| Crystal | System | Method | Remark | Result |
|---|---|---|---|---|
| the aqueous cleavage of the Si-O bond of SiF3-OSi(OH)3 (a cluster model of SiO2) by HF2⁻ | 6 further explicit waters, etchant at 1 mol/L, associative path | LC-ωPBE-D3(BJ)/SMD//B3LYP-D4 | this method missed its lab check | fourth transition-state free energy with respect to infinitely separated reactants (silicon–oxygen bond cleavage, 25 °C) -17.9 kJ mol⁻¹; Gibbs free energy of the product complex relative to the separated reactants at 25 °C -46.4 kJ mol⁻¹ |
| the aqueous cleavage of the Si-N bond of SiF3-NHSiF3 (a cluster model of silicon nitride) by F⁻ | 3 further explicit waters, etchant at 1 mol/L, associative path | ωB97M-V/C-PCM//B3LYP-D4 | this method missed its lab check | fourth transition-state free energy with respect to infinitely separated reactants (silicon–nitrogen bond cleavage, 25 °C) -58.6 kJ mol⁻¹; Gibbs free energy of the product complex relative to the separated reactants at 25 °C -80.0 kJ mol⁻¹ |
| oxidation of the Cd–Te bond in the CdTe cluster model Cd(OH)(H2O)2-TeH by Br2 in aqueous solution | 3 further explicit waters, etchant at 1 mol/L, multistep oxidation | LC-ωPBE-D3(BJ)/SMD//B3LYP-D4 | this method missed its lab check; in ωB97M-V/SMD it lies below a neighboring minimum, so is no barrier from that side; the vibrations don't confirm a saddle; a structure keeps a stray imaginary mode; includes the metal's uptake of water; the metal may hold too few waters | Gibbs energy of the fourth transition state relative to the separated reactants (Cd-Br forms and Cd-Te breaks, 25 °C) -161.4 kJ/mol |
| HF2⁻-induced splitting of the Si–N bond of the water-solvated silicon nitride cluster SiF3-N(SiH3)2 | 6 further explicit waters, etchant at 1 mol/L, associative path | ωB97M-V/SMD//B3LYP-D4 | this method missed its lab check | fourth transition-state free energy with respect to infinitely separated reactants (silicon–nitrogen bond cleavage, 25 °C) -46.0 kJ mol⁻¹; Gibbs free energy of the product complex relative to the separated reactants at 25 °C -61.8 kJ mol⁻¹ |